Computed values

Na2AgRhCl6 [Fm-3m]; r2SCAN meta-GGA; formation energy -1.17 eV/atom
Nb4 V9 [R-3m]; GGA-PBEsol (remark: without LO-TO splitting); highest zone-center phonon frequency 357 cm-1